Compound, Space group, Functional, Incompressibility [GPa]
Ca7LaPt2, C2, r²SCAN, 23
Hf2Ta2O9, Amm2, r²SCAN, 199
Ru3Rh3H4, R-3m, r²SCAN, 262
CuBeCoO3, R3m, r2SCAN+U, 208
RbNi2P2, Cmcm, r²SCAN, 51
LiZrCoSi, F-43m, r²SCAN, 150
Mn3Al18C11, P2/c, r²SCAN, 142
In2SnSe4, P-3m1, r²SCAN, 24